First-principles data

monoclinic Ag₂In₂TeS₃ (C2), (11-1)-oriented surface by r2SCAN+rVV10 => γ_surf 0.49 J m⁻²
monoclinic Zn₃In₂Te₆ (C2), (111)-oriented surface by r2SCAN+rVV10 => γ_surf 0.50 J m⁻²
monoclinic strontium chromate(VI), (011)-oriented surface, treated as non-magnetic by r2SCAN => γ_surf 0.36 J m⁻²
monoclinic TlTeS (P2₁), (10-2)-oriented surface by r2SCAN+rVV10 => γ_surf 0.22 J m⁻²
tetragonal La₃Ta₂N₆ (I4/mmm), (102)-oriented surface by r2SCAN => γ_surf 1.45 J m⁻²
tetragonal AgAlSnSe₄ (I-4), (101)-oriented surface by r2SCAN+rVV10 => γ_surf 0.56 J m⁻²
GdPd (Cmcm), (010) surface by r2SCAN => γ_surf 0.96 J m⁻²
CdGaPS (R3m), (11-20) surface by r2SCAN+rVV10 => γ_surf 0.74 J m⁻²